Computed values

bare NiAl(110), surface Ni atom (bonded to 6 Al and 4 Ni, and to Se of the adsorbate; level with the adsorbate-free surface's top heavy atom) beside intact adsorbed H2Se, coverage 1.08 per nm² by r2SCAN+rVV10 (remark: at best metastable, as a reacted form is lower) => smallest bond length d(Ni–Al) 2.50 angstrom, d_max(Ni–Al) 2.54 angstrom, minimum Ni–Ni bond length 2.90 angstrom, upper end of the Ni–Ni bond-length range 2.94 angstrom, surface–adsorbate Ni–Se bond length 2.41 angstrom